DFT results

Ba1 P2 Pd2 (P4/mmm), on the lattice of BaPd2As2
functional: revPBE
density of states within about 0.2 eV of the Fermi level: 0.228 states/eV per atom

MgSnO3 (Pm-3m)
functional: MACE-MPA-0 (machine-learned potential)
energy of formation: -1.6 eV per atom